InGaZnO4 with an amorphous structure, O atom (bonded to 2 In and 1 Ga; 3.65 Å from the defect) at interstitial H (charge +1; as a hydroxyl; nearest metals Zn at 2.2 Å, Ga at 2.3 Å, In at 2.4 Å, In at 2.6 Å and Zn at 2.7 Å) | r²SCAN (remark: such values missed their lab check; a learned potential made the glass; the sign means little, as η is near 1) | quadrupole coupling C_Q of ¹⁷O 4.47 MHz | field-gradient asymmetry η 0.98